r²SCAN+rVV10 predicts that the reaction MoO2Cl2 → MoOCl2* + O* at a full inhibitor layer of aniline (bound by aniline → C6H6N* + ½ H2; 2.0 per nm²), less one molecule per cell, on clean (0001) surface of cobalt (cell footprint 1.47 nm²) (remark: not checked against measurements; the inhibitors move aside, over an unknown barrier) has a reaction energy (from the separated reactants to the adsorbed products) of -2.34 eV.
transition-state theory on HSE06-D3(BJ)//r²SCAN+rVV10 gives 2,2,6,6-tetramethyl-3,5-heptanedione (enol) adsorbed on a-HfO₂ slab with 6.7 surface OH per nm² (lateral cell area 2.39 nm², under 10 Pa of gas) (remark: not checked against measurements; one patch of a glass that a learned potential made) a log10 of the equilibrium fractional coverage by the intact molecule, ignoring reactions (250 °C) of 0.0.
ωB97M-V/SMD//B3LYP-D4 with 12 explicit outer waters and a learned potential's vibrations gives the aqueous conversion of [In(C5H10NO2S)(H2O)4]²⁺ (capped trigonal prismatic, singlet, ligand bound by 1 amine N, 1 carboxyl O and 1 thioether S) to [In(C5H10NO2S)(H2O)3]²⁺ (octahedral, singlet, ligand bound by 1 amine N, 1 carboxyl O and 1 thioether S) (balanced by liquid water; ligand, in any protonation state: L-methioninate) (remark: not checked against measurements; unsure by about 10 kJ/mol) a standard Gibbs energy change at 25 °C of 10.0 kJ/mol.
LAK on r²SCAN geometries gives a Zn atom (bonded to 4 O; 3.54 Å from the defect) at an O vacancy holding one H (charge +1; as H on metal; the missing O was bonded to 2 In, 1 Ga and 1 Zn; nearest metals Zn at 2.1 Å, Ga at 2.2 Å, In at 2.6 Å, In at 2.7 Å and Ga at 3.3 Å) in a-InGaZnO₄ (low density, 4.75 g/cc) (remark: such values missed their lab check; a learned potential made the glass) a quadrupole coupling C_Q of ⁶⁷Zn of 35.5 MHz.
r²SCAN+rVV10//rev-vdW-DF2 gives CH₃C(CH₂)NH₂_ads → CH₃C(CH)NH₂_ads + H_ads on silicon-terminated CoSi₂(111) (remark: the same calculation in rev-vdW-DF2 missed its lab check) an activation barrier from the adsorbed reactant of 0.58 eV and an energy of the transition state relative to the gas-phase reactant of -0.83 eV.
r²SCAN ΔSCF predicts that a Zn atom (with a share of the trapped electrons; neighbours O at 2.03, 2.03 and 2.07 Å; nearest metal In at 2.62 Å; 2.39 Å from the defect) at interstitial H (charge -1; as a hydroxyl; nearest metals Zn at 2.4 Å, In at 2.6 Å, Zn at 2.6 Å, In at 2.7 Å and Zn at 2.9 Å) in amorphous In-Ga-Zn-O (In:Ga:Zn = 5:1:3) (remark: not checked against measurements; a learned potential made the glass; it may ionize in a larger cell; metals trap two of the electrons, and in HSE06 such forms are almost never as stable as charge +1; includes a lasting rearrangement of the glass; without the cell's charged background, about 0.2 eV higher per unit of positive charge) has a core-level Zn 2p binding-energy shift (relative to its element's mean in the defect-free film) of 0.11 eV.
r²SCAN predicts that O_i in a-In-Zn-O (In:Zn = 1:1) (q = -1, O bound to Zn (1.97 Å), In (2.21 Å) and In (2.55 Å)) (remark: a learned potential made the glass; a lower form of another sort isn't counted) has a Bader charge of that O of -0.90 e.
r²SCAN gives a Si_Ni substitutional defect at the Σ7 (321)[-111] symmetric tilt GB in NiAl (CsCl type) (energetically preferred site, 0.92 nm² of boundary area per solute atom) a shortest Si-Ni distance from the solute of 2.34 Å, a shortest Si-Al distance from the solute of 2.46 Å, a Bader charge of the Si solute of -1.13 e and a Voronoi volume of the Si solute of 13.6 Å³.
r²SCAN-D4//ωB97X-D3(BJ) predicts that gaseous CrCl4 (name: chromium tetrachloride) (remark: not checked against measurements) has a vertical ionization energy of 9.90 eV, an adiabatic ionization energy of 9.86 eV, a vertical electron affinity of 2.86 eV, an adiabatic electron affinity of 3.59 eV and an anion vertical detachment energy of 4.13 eV.
HSE06 (relaxed in HSE06) + transition-state theory with r²SCAN prefactors predicts that O-vacancy defect in a-In-Ga-Zn-O of metal composition In:Ga:Zn = 1:3:6 (atomic) (N = 154 atoms, sample 1) (remark: a learned potential made the glass; not checked against measurements) has an activation energy of the defect's diffusivity (charge +2, 100 to 400 °C) of 1.66 eV and a log10 of the diffusivity's Arrhenius prefactor in cm²/s (charge +2, 100 to 400 °C) of -0.4.
PBE0-D3(BJ)//ωB97X-D3(BJ) gives the gas-phase dissociative ionization e⁻ + BMe2(OMe) → BMe(OMe)⁺ + CH3 + 2 e⁻ (remark: not checked against measurements) a thermochemical threshold energy at 0 K of 10.04 eV.
detailed balance with unit sticking on r²SCAN+rVV10//rev-vdW-DF2 predicts that CH3CH2CH2CH3 adsorbed on Mo/Si-terminated tetragonal MoSi2(110) (remark: the same calculation in rev-vdW-DF2 missed its lab check on binding energies) has a log10 of the desorption rate constant in s⁻¹ (200 °C) of 9.9, a log10 of the desorption rate constant in s⁻¹ (300 °C) of 11.0 and a log10 of the desorption rate constant in s⁻¹ (400 °C) of 11.7.
HSE predicts that a Ga-for-Zr substitution in Pb₂ZrTiO₆ (PZT 50/50) [R3m] (remark: not checked against measurements) has a highest stable charge of 1 e and a lowest stable charge of -1 e.
r²SCAN+rVV10 predicts that one triplet O2 molecule in amorphous SiO2 (at one cell's bottleneck, in a ring of 7 Si and 7 O atoms, centred 2.25 Å from the nearest atom of the undisturbed glass, closest contact O to O 2.52 Å, at the transition state) (remark: a learned potential made the glass; the search can miss sites where the gas takes an electron or reacts) has a harmonic wavenumber of the guest with the glass held still (highest mode) of 1630 cm-1, a harmonic wavenumber of the guest with the glass held still (2nd highest mode) of 250 cm-1, a harmonic wavenumber of the guest with the glass held still (3rd highest mode) of 230 cm-1, a harmonic wavenumber of the guest with the glass held still (4th highest mode) of 200 cm-1 and a harmonic wavenumber of the guest with the glass held still (5th highest mode) of 180 cm-1.
r²SCAN with HSE06 band edges gives interstitial P in Si2ON2 [Cmc21] (remark: a lower state may be missing; the host's gap may be too narrow) a transition level above valence band (+1/0) of 2.51 eV, a transition level below conduction band (+1/0) of 4.10 eV, a transition level above valence band (0/-1) of 3.47 eV and a transition level below conduction band (0/-1) of 3.14 eV.
r²SCAN+rVV10 predicts that a shorted capacitor of wurtzite GaN (0001) between Ag(111) electrodes (8 cation planes thick, fcc Ag strained to fit the film, abrupt single-domain model) (remark: not checked against measurements) has an out-of-plane electric field in the film (negative if it opposes the polarization) of -4.8 MV/cm.